crystal  symmetry  system  functional  remark  result
amorphous indium gallium oxide with an atomic In:Ga ratio of 1:1  -  In atom (neighbours O at 2.02, 2.08, 2.23 and 2.24 Å; H at 1.79 Å; nearest metal Ga at 2.89 Å; 1.79 Å from the defect) at an O vacancy holding two H (charge +2; as one H on metal and a hydroxyl; the missing O was bonded to 3 In and 1 Ga; nearest metals In at 2.0 Å, In at 2.2 Å, Ga at 2.4 Å, In at 2.8 Å and In at 3.8 Å)  HSE06 ΔSCF on r2SCAN geometries  not checked against measurements; a learned potential made the glass; without the cell's charged background, about 0.2 eV higher per unit of positive charge  core-level In 3d binding-energy shift (relative to its element's mean in the defect-free film) 0.27 eV
amorphous mixed oxide of indium, gallium and zinc in the atomic proportions 5:1:6  -  In atom (with a share of the trapped electrons; neighbours O at 2.09, 2.09, 2.20 and 2.47 Å; nearest metal Zn at 2.66 Å; 1.92 Å from the defect) at an O vacancy holding one H (charge -1; as H on metal; the missing O was bonded to 2 In and 2 Zn; nearest metals Zn at 1.8 Å, In at 1.9 Å, In at 1.9 Å, Zn at 2.5 Å and Zn at 3.1 Å)  r2SCAN ΔSCF  not checked against measurements; a learned potential made the glass; the structure isn't a minimum in HSE06; metals trap two of the electrons, and in HSE06 such forms are almost never as stable as charge +1; without the cell's charged background, about 0.2 eV higher per unit of positive charge  core-level In 3d binding-energy shift (relative to its element's mean in the defect-free film) 0.07 eV
amorphous indium gallium oxide with an atomic In:Ga ratio of 3:1  -  random atom, no defects  r2SCAN ΔSCF  not checked against measurements; a learned potential made the glass  core-level In 3d binding-energy shift (relative to its element's mean in the defect-free film, mean over 16 sites) 0.02 eV; core-level In 3d binding-energy shift (relative to its element's mean in the defect-free film, lowest of 16 sites) -0.32 eV; core-level In 3d binding-energy shift (relative to its element's mean in the defect-free film, highest of 16 sites) 0.35 eV; scatter (1σ) of the core-level In 3d binding-energy shift (over 16 sites) 0.22 eV; core-level In 3d binding-energy shift (relative to its element's mean in the defect-free film, mean over the 10 sites where it's bonded to 5 O) 0.08 eV; core-level In 3d binding-energy shift (relative to its element's mean in the defect-free film, mean over the 6 sites where it's bonded to 6 O) -0.09 eV
amorphous In-Ga-Zn oxide (In:Ga:Zn = 2:1:1)  -  In atom (with a share of the trapped electrons; neighbours O at 2.07, 2.12, 2.17, 2.22 and 2.46 Å; nearest metal In at 2.82 Å; 2.6 Å from the defect) at an O vacancy (charge 0; the missing O was bonded to 2 In, 1 Ga and 1 Zn; nearest metals Ga at 2.2 Å, Zn at 2.2 Å, In at 2.3 Å, In at 2.6 Å and In at 3.0 Å)  LAK ΔSCF on r2SCAN geometries  not checked against measurements; a learned potential made the glass; includes a lasting rearrangement of the glass  core-level In 3d binding-energy shift (relative to its element's mean in the defect-free film) -0.50 eV
amorphous In2O3  -  In atom (neighbours O at 2.13, 2.13, 2.18, 2.26, 2.32 and 2.32 Å; nearest metal In at 3.17 Å; 3.32 Å from the defect) at an O vacancy (charge +2; the missing O was bonded to 4 In; nearest metals In at 2.1 Å, In at 2.3 Å, In at 2.6 Å, In at 2.7 Å and In at 3.3 Å)  LAK ΔSCF on r2SCAN geometries  not checked against measurements; a learned potential made the glass; without the cell's charged background, about 0.2 eV higher per unit of positive charge  core-level In 3d binding-energy shift (relative to its element's mean in the defect-free film) 0.43 eV
amorphous In-Ga-Zn oxide (In:Ga:Zn = 2:3:1)  -  In atom (neighbours O at 2.08, 2.10, 2.11, 2.13 and 2.16 Å; nearest metal Ga at 2.88 Å), defect-free, quenched sample 8  HSE06 ΔSCF on r2SCAN geometries  not checked against measurements; a learned potential made the glass  core-level In 3d binding-energy shift (relative to its element's mean in the defect-free film) -0.30 eV
amorphous mixed oxide of indium, gallium and zinc in the atomic proportions 10:1:1  -  In atom (neighbours O at 2.06, 2.09, 2.13, 2.16 and 2.23 Å; nearest metal In at 3.20 Å; 2.72 Å from the defect) at interstitial H (charge +1; as a hydroxyl; nearest metals In at 2.7 Å, In at 2.7 Å, In at 2.7 Å, In at 3.2 Å and In at 3.2 Å)  r2SCAN ΔSCF  not checked against measurements; a learned potential made the glass; the structure isn't a minimum in HSE06; without the cell's charged background, about 0.2 eV higher per unit of positive charge  core-level In 3d binding-energy shift (relative to its element's mean in the defect-free film) 0.36 eV
amorphous mixed oxide of indium, gallium and zinc in the atomic proportions 4:1:1  -  In atom (with a share of the trapped electrons; neighbours O at 2.12, 2.19, 2.24 and 2.30 Å; nearest metal Zn at 2.99 Å; 5.56 Å from the defect) at interstitial H (charge -1; as a hydroxyl; nearest metals In at 2.4 Å, Ga at 2.5 Å, In at 2.5 Å, In at 2.6 Å and Zn at 2.7 Å)  r2SCAN ΔSCF  not checked against measurements; a learned potential made the glass; it may ionize in a larger cell; metals trap two of the electrons, and in HSE06 such forms are almost never as stable as charge +1; includes a lasting rearrangement of the glass; without the cell's charged background, about 0.2 eV higher per unit of positive charge  core-level In 3d binding-energy shift (relative to its element's mean in the defect-free film) -0.72 eV
amorphous indium zinc oxide with an atomic In:Zn ratio of 5:1  -  In atom (with a share of the trapped electrons; neighbours O at 2.16, 2.20, 2.21 and 2.22 Å; nearest metal In at 2.88 Å; 1.73 Å from the defect) at an O vacancy (charge 0; the missing O was bonded to 3 In; nearest metals In at 1.6 Å, In at 1.7 Å, In at 2.0 Å and In at 3.8 Å)  r2SCAN ΔSCF  not checked against measurements; a learned potential made the glass  core-level In 3d binding-energy shift (relative to its element's mean in the defect-free film) 0.39 eV
amorphous InGaZnO₄ quenched at 3 K/ps  -  nearest metal to an H on metal at an O vacancy holding two H (charge 0)  r2SCAN ΔSCF  not checked against measurements; a learned potential made the glass; some sites include a lasting rearrangement of the glass  core-level In 3d binding-energy shift (relative to its element's mean in the defect-free film, highest of 7 sites where that is In) 0.48 eV; scatter (1σ) of the core-level In 3d binding-energy shift (over 7 sites where that is In) 0.31 eV
amorphous indium zinc oxide with an atomic In:Zn ratio of 1:1  -  metal with a share of the trapped electrons at an O vacancy (charge 0)  r2SCAN ΔSCF  not checked against measurements; a learned potential made the glass; some sites may ionize in a larger cell; some sites aren't minima in HSE06; some sites include a lasting rearrangement of the glass  core-level In 3d binding-energy shift (relative to its element's mean in the defect-free film, mean over 26 sites where that is In) -0.20 eV; core-level In 3d binding-energy shift (relative to its element's mean in the defect-free film, lowest of 26 sites where that is In) -0.63 eV; core-level In 3d binding-energy shift (relative to its element's mean in the defect-free film, highest of 26 sites where that is In) 0.20 eV; scatter (1σ) of the core-level In 3d binding-energy shift (over 26 sites where that is In) 0.23 eV; core-level In 3d binding-energy shift (relative to its element's mean in the defect-free film, mean over the 10 sites where it's bonded to 3 O) -0.18 eV; core-level In 3d binding-energy shift (relative to its element's mean in the defect-free film, mean over the 10 sites where it's bonded to 4 O) -0.18 eV
amorphous indium zinc oxide with an atomic In:Zn ratio of 1:3  -  In atom (with a share of the trapped electrons; neighbours O at 2.16, 2.21, 2.25 and 2.45 Å; nearest metal In at 2.89 Å; 2.93 Å from the defect) at interstitial H (charge -1; as a hydroxyl; nearest metals Zn at 2.4 Å, Zn at 2.9 Å, In at 2.9 Å, Zn at 2.9 Å and In at 3.0 Å)  HSE06 ΔSCF on r2SCAN geometries  not checked against measurements; a learned potential made the glass; it may ionize in a larger cell; metals trap two of the electrons, and in HSE06 such forms are almost never as stable as charge +1; includes a lasting rearrangement of the glass; without the cell's charged background, about 0.2 eV higher per unit of positive charge  core-level In 3d binding-energy shift (relative to its element's mean in the defect-free film) -0.74 eV
zinc-blende InP  F-43m  O on P's site next to Sn on In's site, charge 0, atom: In with 1 O at 2.17 Å and 3 P at 2.55 to 2.59 Å, 2.2 Å from the defect  PBEsol ΔSCF on r2SCAN geometries  such values missed their lab check, which had only other elements; one k-point can split like atoms by about 0.3 eV  core-level In 3d binding-energy shift (relative to the perfect crystal) 0.14 eV
alpha-GaN  -  complex formed by In at the Ga position and a N vacancy (In_Ga–V_N), charge +3, atom: In with 3 N at 2.05 to 2.07 Å, part of the defect  PBEsol ΔSCF on r2SCAN geometries  such values missed their lab check, which had only other elements; less sure, as charge may have moved towards the hole  core-level In 3d binding-energy shift (relative to In on Ga's site at charge 0) 1.81 eV
amorphous indium gallium oxide with an atomic In:Ga ratio of 2:1  -  In atom (neighbours O at 2.01, 2.09, 2.10, 2.17 and 2.63 Å; nearest metal Ga at 3.07 Å), non-defective cell, melt-quench realization 8  LAK ΔSCF on r2SCAN geometries  not checked against measurements; a learned potential made the glass  core-level In 3d binding-energy shift (relative to its element's mean in the defect-free film) 0.59 eV